First-principles data

compound  symmetry  method  result  measured
Cr8P5  Amm2  r²SCAN  largest sphere-integrated spin magnetic moment 3.11 μ_B  -
NaCo2FeF8  Cmmm  r²SCAN+U  largest sphere-integrated spin magnetic moment 4.07 μ_B  -
cubic KCoF3  -  r²SCAN+U  largest sphere-integrated spin magnetic moment 2.63 μ_B  ordered moment = 3.3 μB (perovskite, for Co)
Al2CrS4  P-1  r²SCAN  largest sphere-integrated spin magnetic moment 3.37 μ_B  -
Rb4Ce3ScTe8  R-3m  r²SCAN+rVV10  largest sphere-integrated spin magnetic moment 1.04 μ_B  -
K2Tl3PuO6  C2/m  r²SCAN+U  largest sphere-integrated spin magnetic moment 1.21 μ_B  -
Sr3FeRhO7  I4mm  r²SCAN+U  largest sphere-integrated spin magnetic moment 3.63 μ_B  -
Ca2CrNbO6  P21/c  r²SCAN+U  largest sphere-integrated spin magnetic moment 2.39 μ_B; avg. spin splitting (VBM − 1 eV to VBM) 0.012 eV; splitting between spin-up and spin-down bands averaged over the bottom 1 eV of empty states 0.020 eV  -
TcI4  P2/c  r²SCAN+rVV10  largest sphere-integrated spin magnetic moment 2.07 μ_B  -
BaFeP2O7  P21/c  r²SCAN+U  largest sphere-integrated spin magnetic moment 3.41 μ_B; energy difference E_non-AM − E_AM between the most stable non-altermagnetic and altermagnetic orders -0.8 meV per magnetic atom  -
KTl2Ni2F7  I4/mmm  r²SCAN+U  largest sphere-integrated spin magnetic moment 1.73 μ_B  -
MnAs2Te4  C2/m  r²SCAN+rVV10  largest sphere-integrated spin magnetic moment 4.34 μ_B  -
MgCoRh2N  P4/mmm  r²SCAN  largest sphere-integrated spin magnetic moment 1.51 μ_B  -
Li4CoF7  Imm2  r²SCAN+U  largest sphere-integrated spin magnetic moment 3.19 μ_B  -
LuMnPO  Pmc21  r²SCAN  largest sphere-integrated spin magnetic moment 3.86 μ_B; energy difference E_non-AM − E_AM between the most stable non-altermagnetic and altermagnetic orders -31 meV per magnetic atom  -
BaFe(AsO4)2  C2/m  r²SCAN+U  largest sphere-integrated spin magnetic moment 3.39 μ_B  -